DFT results

PBEsol on r2SCAN+rVV10 geometries gives an unsupported (-111) nanosheet comprising 6 cationic layers of m-HfO₂ (P21/c) (bare, doped with 1 Nb for Hf and 1 N for O per 44 Å² cell, dopants in the middle layers) (remark: not checked against measurements) a solution energy (taking up monoclinic NbON and giving off monoclinic HfO2) of 0.559 eV per Nb and a magnitude of the dopant-induced change in the vacuum potential step across the slab of 0.05 eV.